Calculated properties

Calculations on Sr2NiRh3 (R-3m) with DFT (r2SCAN) yield a formation energy of -0.22 eV/atom.
Calculations on triclinic LaCaBaSbO6 (P-1) with hybrid DFT (HSE06) yield a calculated least direct gap of 5.61 eV, a calculated band gap with spin-orbit coupling of 5.38 eV and a calculated least direct gap with spin-orbit coupling of 5.61 eV.
Calculations on monoclinic cesium rubidium osmium oxide (CsRbOs2O8) (C2/m) with r2SCAN+rVV10 shifted to the HSE06 gap yield a refractive index at long wavelengths of 1.77, an electronic permittivity of 3.12, a refractive index at 589 nm of 1.63, a birefringence at long wavelengths of 0.052, a birefringence at 589 nm of 0.134 and an onset of direct absorption at 1 per μm of 1.51 eV.
Calculations on SnAs2Te4 (R-3m) with r2SCAN shifted to the HSE06 gap + SOC yield a refractive index at long wavelengths of 7.77, an electronic permittivity of 60.4, a refractive index at 589 nm of 4.24, a birefringence at long wavelengths of 0.765, a birefringence at 589 nm of 0.503 and an onset of direct absorption at 1 per μm of 0.46 eV.
Calculations on rhombohedral AuK8I4Br3 (R-3m) with r2SCAN+rVV10 yield a mean Bader basin volume (K) of 22.4 Å³, a mean Bader basin volume (Au) of 53.0 Å³, a mean Bader basin volume (I) of 60.4 Å³ and a mean Bader basin volume (Br) of 49.6 Å³.
With DFT (r2SCAN), we obtain for rhombohedral intermetallic LaNiZnAl (R3m) a formation energy of -0.44 eV/atom.
With r2SCAN+U+rVV10, we obtain for trigonal rubidium thallium molybdenum bromide (RbTlMoBr6) (P-31c) a magnetic moment of 0.22 μB/atom.
Calculations on orthorhombic PbSrGeO4 (P2_12_12_1) with DFT (r2SCAN) yield an energy above hull of 0.0 meV/atom, a cohesive energy of 5.01 eV/atom, a density of 6.54 g/cm³ and a formation energy with spin-orbit coupling of -2.135 eV/atom.
With r2SCAN+rVV10, we obtain for triclinic C24H24N4O4Si (P-1) an electron effective mass of 9.20 m_e.
Calculations on orthorhombic CH6N2O3 (Pbcn) with r2SCAN+rVV10 shifted to the HSE06 gap yield an onset of direct absorption at 1 per μm of 7.02 eV, a calculated onset above band gap of 0.32 eV, an onset of direct absorption at 10 per μm of 7.94 eV, a direct absorption at 589 nm of 0.00 per μm and an efficiency of an ideal solar cell 0.5 μm thick by direct absorption of 0.0 %.
With DFT (r2SCAN), we obtain for cubic magnesium copper silicide (Mg6Cu16Si7) (Fm-3m) a calculated band gap of 0.00 eV.
Calculations on tetragonal cobalt aluminum silicide (Co6AlSi) (P4/mmm) with DFT (r2SCAN) yield a width of hyperbolic range of 0.00 eV and a mean interband ε2 from 800 to 2500 nm of 20.
Calculations on orthorhombic Hf(SO4)2·4H2O (Fddd) with r2SCAN+rVV10 yield a gap slope with pressure of 63.3 meV/GPa, a calculated gap slope with log volume of -4.09 eV, a calculated least direct gap slope with log volume of -4.05 eV and a hydrostatic bulk modulus of 64.6 GPa.
Calculations on rhombohedral mercury chromium chloride (HgCrCl3) (R-3) with r2SCAN+U+rVV10 yield an electrons per atom (filled shells, Hg 5d) of 10, a band centre from the Fermi level (filled shells, Hg 5d) of -5.63 eV, an electrons per atom (filled shells, Cr 3d) of 4.4, a band centre from the Fermi level (filled shells, Cr 3d) of -4.76 eV, an electrons per atom (filled shells, Cl 3p) of 5.4 and a band centre from the Fermi level (filled shells, Cl 3p) of -4.99 eV.
With r2SCAN+rVV10, we obtain for monoclinic Sr3SbP (P2_1/c) an electron mass (at 9° from [101]) of 0.25 m_e, an electron mass (at 11° from [10−1]) of 0.28 m_e and an electron mass (along b) of 0.52 m_e.
With r2SCAN+U, we obtain for trigonal rubidium silver plutonium oxide (Rb3AgPu2O9) (P-3m1) an electrons per atom (filled shells, Pu 5f) of 4.7, a band centre from the valence band top (filled shells, Pu 5f) of -2.37 eV, an electrons per atom (filled shells, O 2p) of 4.6 and a band centre from the valence band top (filled shells, O 2p) of -2.48 eV.
Calculations on Li4CeCu3F12 (Im-3) with r2SCAN+U yield a states at the Fermi level per eV per atom of its element (Ce 5d) of 0.078, a states at the Fermi level per eV per atom of its element (Ce 4f) of 0.019, a states at the Fermi level per eV per atom of its element (Cu 3d) of 4.01 and a states at the Fermi level per eV per atom of its element (F 2p) of 0.23.
With DFT (r2SCAN), we obtain for hexagonal scandium indium selenide (Sc2InSe) (P6_3/mmc) a formation energy of -1.13 eV/atom.
With r2SCAN+rVV10, we obtain for monoclinic BiLa6P2S3 (C2/m) a field gradient Vzz (Bi) of -4.12 ×10²¹ V/m², a field gradient's asymmetry (Bi) of 0.34, a quadrupole coupling size (Bi) of 42.1 MHz, a highest NQR line (Bi) of 6.95 MHz, a field gradient Vzz (P) of 0.53 ×10²¹ V/m² and a field gradient's asymmetry (P) of 0.07.
Calculations on CsCl-type LuHg (Pm-3m) with DFT (r2SCAN) yield a mean Bader basin volume (Lu) of 16.2 Å³ and a mean Bader basin volume (Hg) of 31.1 Å³.
Calculations on tetragonal YbAsO4 (I4_1/amd) with r2SCAN shifted to the HSE06 gap yield an onset of direct absorption at 1 per μm of 5.07 eV, a calculated onset above band gap of 0.05 eV, an onset of direct absorption at 10 per μm of 5.99 eV, a direct absorption at 589 nm of 0.00 per μm and an efficiency of an ideal solar cell 0.5 μm thick by direct absorption of 0.0 %.
Calculations on trigonal intermetallic Ca3In2Ga (P-3m1) with DFT (r2SCAN) yield a bulk modulus of 39 GPa.
Calculations on orthorhombic CuSeO3 (Pbca) with DFT (r2SCAN) yield a distance to the next valence band of its spin of 0.00 eV.
With DFT (r2SCAN), we obtain for La2Ag3Au4 (Fmmm) an interband ε2 (3 eV) of 8.4 and an interband ε2 (5 eV) of 6.7.